## TiAs₂O₆ClF (P3, #143)
r²SCAN+D3(BJ) results
formation enthalpy: -1.90 eV per atom

## CsIn₄Cl₅ (I4/m, #87)
rev-vdW-DF2 results
remark: doubtful: it includes the strain energy of another functional's geometry
formation enthalpy: -1.17 eV per atom

## MnMo₃S₈ (R3̄m, #166)
HSE06 results
remark: doubtful: it includes the strain energy of another functional's geometry
formation enthalpy: -0.52 eV per atom

## MgIn₂Se₄ (I4̄, #82)
PBEsol+SOC results
remark: doubtful: it includes the strain energy of another functional's geometry
formation enthalpy: -0.70 eV per atom